DFT results

Q: What does r²SCAN ΔSCF give for a substitutional aluminum atom adjacent to a substitutional aluminum atom in diamond (C) (charge 0, atom: Al with 6 C at 1.84 to 2.33 Å and 1 Al at 2.21 Å, part of the defect) (remark: such values missed their lab check, which had only other elements; one k-point can split like atoms by about 0.3 eV)?
A: The core-level Al 2p binding-energy shift (relative to Al on C's site at charge -1) is 2.14 eV, the initial-state part of the Al 2p shift (relative to Al on C's site at charge -1) is 2.20 eV and the final-state (screening) part of the Al 2p shift (relative to Al on C's site at charge -1) is -0.06 eV.

Task: estimate the LDA result for a bilayer of GaSe-type Ga2SSe (S-Ga-Ga-Se from the bottom) on GaSe in AbbA CbbC stacking (atomic planes listed from the bottom, A/B/C for anions, layers strained to share one in-plane unit cell) (remark: not checked against measurements).
Answer: valence band maximum relative to the vacuum above -5.544 eV and conduction band minimum relative to the vacuum above -3.975 eV